Simulation summary

At the PBEsol level, Lu3Ir2Ge3 in Cmcm (r2SCAN structure, axes a < b < c) shows an average carrier speed at the Fermi level of 4.71 ×10⁵ m/s.
At the LAK level, tetragonal La3Ta2N6 in I4/mmm (r2SCAN-relaxed structure) shows an average carrier speed at the Fermi level of 6.22 ×10⁵ m/s.
According to r2SCAN + SOC, monoclinic NbSe3 in P21/m (r2SCAN-relaxed structure, b < a < c) (remark: without dispersion, so weakly bound layers or chains may lie too far apart) has an average carrier speed at the Fermi level of 4.01 ×10⁵ m/s.
At the HSE06 level, polarite (Pd2PbBi) (r2SCAN-relaxed structure, b < a < c) shows an average carrier speed at the Fermi level of 7.20 ×10⁵ m/s.